formula & symmetry & system & functional & remark & specific surface energy [J/m²] \\
\hline
Mg₄Cu₈Ge₄Te₁₅Cl(001) slab & Cm & - & DFT (r2SCAN) & perhaps lowered by a distortion & 0.4 \\
BaS₃ (barium trisulfide) & P-42₁m & (001) face & DFT (r2SCAN) & - & 0.4 \\
MnPd3Cu4 & Im-3m & (110) surface & DFT (r2SCAN) & - & 1.6 \\
AgRu₁₆Si₁₅(111) slab & Fm-3m & - & DFT (r2SCAN) & - & 2.1 \\
Ba2CaWO6 & Fm-3m & (210) surface & DFT (r2SCAN) & - & 1.2 \\
Sc4NiGe8 & Pmm2 & (101) surface, no spin & DFT (r2SCAN) & - & 1.1 \\
Zn₇AgY₁₆S₃₂(100) slab & P-43m & - & DFT (r2SCAN) & - & 0.6 \\
ordered CdTe₀.₅Se₀.₅(110) slab & P-4m2 & - & DFT (r2SCAN) & - & 0.4 \\